DFT results

When MgZnO2 (I-42d) (+0.5% biaxial strain in the (100) plane) is calculated with DFT (PBEsol), the lowest optical-branch frequency at the BZ center (negative for an imaginary mode) is 148.0 cm^-1, the relative permittivity ε<sub>r</sub> (electronic contribution, averaged over directions) is 3.769 and the zero-frequency electronic refractive index (directional average) is 1.941.
We ran DFT (PBEsol) on ZrHfO4 (Pnc2) and found that its lowest optical-branch frequency at the BZ center (negative for an imaginary mode) is 112.5 cm^-1, its relative permittivity ε<sub>r</sub> (electronic contribution, averaged over directions) is 4.942 and its zero-frequency electronic refractive index (directional average) is 2.223.
We ran PET-OMat-S (machine-learned potential) on PdAg3 (I4/mmm) (+3% uniaxial strain along [001], other dimensions held) and found that its lowest optical-branch frequency at the BZ center (negative for an imaginary mode) is 102.6 cm^-1.
We ran PET-OMat-S (machine-learned potential) on In<sub>3</sub>Au<sub>2</sub>CuSn<sub>6</sub> (P-3m1) and found that its lowest optical-branch frequency at the BZ center (negative for an imaginary mode) is 21.01 cm^-1.
When ferroelectric LiNbO<sub>3</sub> (-1% uniaxial deformation along [11-20]) is calculated with PET-OMAD-S (machine-learned potential), the lowest optical-branch frequency at the BZ center (negative for an imaginary mode) is 155.1 cm^-1.
When SnSe (Cmcm) (-0.5% uniaxial strain along [100]) is calculated with rVV10, the lowest optical-branch frequency at the BZ center (negative for an imaginary mode) is -56.66 cm^-1.
We ran r2SCAN meta-GGA on gamma′-TiCo<sub>3</sub> (remark: doubtful) and found that its lowest optical-branch frequency at the BZ center (negative for an imaginary mode) is 183.3 cm^-1.
We ran PET-MAD-S 1.6 (machine-learned potential) on wurtzite ZnSe and found that its lowest optical-branch frequency at the BZ center (negative for an imaginary mode) is 54.58 cm^-1.
When Ca<sub>3</sub>Ag<sub>3</sub>PBi<sub>2</sub> (P-6) is calculated with r²SCAN+D3(BJ), the lowest optical-branch frequency at the BZ center (negative for an imaginary mode) is 50.68 cm^-1.
When hexagonal GaN (+0.5% uniaxial deformation along [11-20]) is calculated with Tersoff (force field), the lowest optical-branch frequency at the BZ center (negative for an imaginary mode) is 153.1 cm^-1.
We ran DFT (PBEsol) on TlAlO<sub>2</sub> (Fd-3m) (in the CsAlO<sub>2</sub> lattice) and found that its lowest optical-branch frequency at the BZ center (negative for an imaginary mode) is -152.1 cm^-1, its relative permittivity ε<sub>r</sub> (electronic contribution, averaged over directions) is 5.310, its zero-frequency electronic refractive index (directional average) is 2.304 and its n<sub>e</sub> − n<sub>o</sub> is 0.000.
When ordered AlP<sub>0.5</sub>Sb<sub>0.5</sub> (P3m1) is calculated with DFT (PBE), the lowest optical-branch frequency at the BZ center (negative for an imaginary mode) is 69.57 cm^-1.